First-principles data

| formula | case | functional | remark | stable charge state at the VBM of amorphous Si3N4 [e] | stable defect charge for the Fermi level at the bottom of the conduction band of amorphous Si3N4 [e] |
|---|---|---|---|---|---|
| a Si dangling bond (backed by two N and one O) with added S near the interface of SiO2 on Si3N4 | 0.7 Å into the amorphous Si3N4 from interface 2 | r2SCAN | one site in one model; shallow levels aren't counted; a lower structure may be missing | 0.00 | -1 |